{"formula": "orthorhombic RuCoAl", "sg": "Cmcm, No. 63", "xc": "LDA", "density of states within about 0.2 eV of the Fermi level [states/eV per atom]": 1.147, "spin polarisation near the Fermi level [%]": -5.56, "largest spin moment on one atom [μB]": 1.242}
{"formula": "trigonal BaCaZn2Ge2", "sg": "P-3m1, No. 164", "xc": "LAK", "density of states within about 0.2 eV of the Fermi level [states/eV per atom]": 0.152}
{"formula": "Heusler HfPd2In", "xc": "r2SCAN+SOC", "density of states within about 0.2 eV of the Fermi level [states/eV per atom]": 0.548}
{"formula": "β-Sn", "sg": "I41/amd", "case": "-0.5% uniaxial strain along [001]", "xc": "r2SCAN-L", "density of states within about 0.2 eV of the Fermi level [states/eV per atom]": 0.484, "mean Fermi velocity [10⁵ m/s]": 12.27, "energy relative to the unstrained cell [meV/atom]": -0.164, "uniaxial stress, positive in tension [GPa]": -0.237}
{"formula": "monoclinic PtPdCd", "sg": "C2/m, No. 12", "case": "using the PtPdIn cell parameters", "xc": "optPBE-vdW", "density of states within about 0.2 eV of the Fermi level [states/eV per atom]": 0.603}
{"formula": "trigonal PtMo2S3Se3", "sg": "P3m1, No. 156", "xc": "LDA", "density of states within about 0.2 eV of the Fermi level [states/eV per atom]": 0.280}
{"formula": "orthorhombic In2GaNAs2", "sg": "Imm2, No. 44", "xc": "r²SCAN", "density of states within about 0.2 eV of the Fermi level [states/eV per atom]": 0.066}
{"formula": "tetragonal Ca2Ni", "sg": "I4/mcm, No. 140", "case": "using the Ca2Rh cell parameters", "xc": "r²SCAN", "density of states within about 0.2 eV of the Fermi level [states/eV per atom]": 0.621, "Drude plasma energy (mean over directions) [eV]": 3.094, "Drude plasma energy (in the basal plane) [eV]": 2.945, "Drude plasma energy (along c) [eV]": 3.373, "resistivity times mean free path, ρλ (mean over directions) [10⁻¹⁶ Ω m²]": 21.31, "resistivity times mean free path, ρλ (in the basal plane) [10⁻¹⁶ Ω m²]": 23.08}
{"formula": "TaNb2Cr2Mo", "sg": "Cmmm", "case": "-1.2% biaxial strain in the (010) plane", "xc": "TM", "density of states within about 0.2 eV of the Fermi level [states/eV per atom]": 0.776, "energy relative to the unstrained cell [meV/atom]": 5.352, "mean in-plane stress, positive in tension [GPa]": -4.479}
{"formula": "tetragonal NbPd", "sg": "P4/nmm, No. 129", "xc": "HSE06", "density of states within about 0.2 eV of the Fermi level [states/eV per atom]": 0.583, "mean Fermi velocity [10⁵ m/s]": 4.448, "shear modulus (Hill average) [GPa]": 38.45, "Young's modulus (Hill average) [GPa]": 108.5, "elastic constant C11 [GPa]": 236.5, "elastic constant C12 [GPa]": 234.0}
{"formula": "SrAlF6", "sg": "Fm-3m", "case": "+3.6% biaxial strain in the (001) plane", "xc": "r2SCAN+D3(BJ)", "density of states within about 0.2 eV of the Fermi level [states/eV per atom]": 1.764}
{"formula": "hexagonal MnCuGa", "sg": "P6_3/mmc, No. 194", "xc": "HSE06", "density of states within about 0.2 eV of the Fermi level [states/eV per atom]": 0.296, "spin polarisation near the Fermi level [%]": -20.08, "largest spin moment on one atom [μB]": 4.306}